formula; space group; case; functional; remark; work function [eV]; measured
ordered Zr₀.₅Ti₀.₅Si(100); Pmn2₁, #31; d_slab = 3.7 Å; r2SCAN meta-GGA; -; 4.0; -
Pd₄Sn(100); Fdd2, #43; d_slab = 9.6 Å; HSE06 hybrid DFT; doubtful: the cells may differ in a second way, such as a distortion that only some of them made, so their differences needn't come from the stated change; 4.9; -
AgCu₅(100); Cmmm, #65; d_slab = 10.9 Å; HISS; -; 4.4; -
Ba₄InO(001); I4₁/a, #88; d_slab = 18.0 Å; r2SCAN meta-GGA; -; 2.0; -
BRu(100); Immm, #71; d_slab = 8.7 Å; DFT (PBEsol); -; 4.9; -
bct Sn(001); I4/mmm, #139; d_slab = 21.9 Å; WC; -; 4.0; Sn (phase not stated): work function 4.42 eV (polycrystal, not well substantiated, contact potential difference)
Co₂La₆Pd; -; film, in (11-20) orientation,, t_film ≈ 14 Å, surface ∥ parent {10-10}_hex; HSE06 hybrid DFT; -; 2.6; -
SZn₂Zr₄(100); C2/m, #12; d_slab = 8.9 Å; HSEsol; -; 3.7; -
Al₂MoRu₃(110); P4/mmm, #123; d_slab = 8.4 Å; DFT (PBEsol); doubtful: this method may have relaxed the cell to another structure than the given one; 4.9; -
IrMo(101); P4/mmm, #123; d_slab = 8.9 Å; HISS+SOC; -; 5.1; -
CuZr₈(100); I4/mmm, #139; d_slab = 18.9 Å; vdW-DF3-opt1; -; 3.6; -
AgBaMg(100); I4/mmm, #139; d_slab = 11.8 Å; DFT-LDA; -; 3.1; -
AlRu₄Ta₂Ti(110); P4/mmm, #123; d_slab = 10.9 Å; r2SCAN meta-GGA; -; 4.6; -
Ge₃Nb₄Ti(101); I4/mcm, #140; d_slab = 9.0 Å; HSE06 hybrid DFT; -; 4.1; -
Rh₃W(100); Pmmn, #59; d_slab = 8.6 Å; r2SCAN meta-GGA; -; 5.1; -
OSc₂(101); I4₁/amd, #141; d_slab = 11.9 Å; DFT-LDA; -; 3.2; -
Ti2WSi2; -; (101) film, about 11 Å thick (on the ordered crystal's own axes), with Zr for the outermost Ti; HSE06 hybrid DFT; -; 3.6; -
MnPd4; I4/m; (110) surface, 12.9 Å film; DFT (PBEsol); not the ground state; 4.8; -
Mg2Au4CuSn; R-3m; (10-10) surface, 5.3 Å film; HSE06 hybrid DFT; -; 4.6; -
CrRu₂(100); Pnma, #62; d_slab = 5.1 Å; r2SCAN meta-GGA; -; 4.6; -
Sc2SnN; R-3m; (11-20) surface, 4.9 Å film; optB88-vdW; -; 3.1; -
Hf4GaGeC2; P-6m2; (11-20) surface, 8.2 Å film; r²SCAN+rVV10; -; 3.5; -
Au₃Ni(110); P4/mmm, #123; d_slab = 10.2 Å; HSE06 hybrid DFT; -; 5.1; -
GaIn₆Mg₅(001); Immm, #71; d_slab = 20.2 Å; r2SCAN meta-GGA; -; 4.0; -
Nb₅W₂(100); I4/mmm, #139; d_slab = 4.8 Å; optPBE-vdW; -; 3.8; -
ScIrAl2; -; (001) film, about 14 Å thick (on the ordered crystal's own axes), with Ga for the outermost Al; DFT (PBEsol); -; 4.3; -
CaCu₄Ni₂(101); I4/mmm, #139; d_slab = 11.3 Å; mBEEF; -; 4.5; -
Mo2Zn; -; (10-10) film, about 12 Å thick ({211} on the underlying cubic axes); DFT (PBEsol); -; 4.0; -
CoCuTi₆(100); I4/mmm, #139; d_slab = 6.3 Å; N12; -; 3.7; -
CuIr₂La₂(100); Immm, #71; d_slab = 6.4 Å; r2SCAN meta-GGA; -; 2.9; -
Ca₃Ga₃Ge₂Mn; -; film, in (10-10) orientation,, about 12 Å thick, orientation given in the ordered crystal's axes, with magnesium in place of the outermost calcium; r2SCAN meta-GGA; -; 3.9; -
TaNbCrRu; -; (110) film, about 11 Å thick, with Mn for the outermost Cr; r2SCAN meta-GGA; -; 4.6; -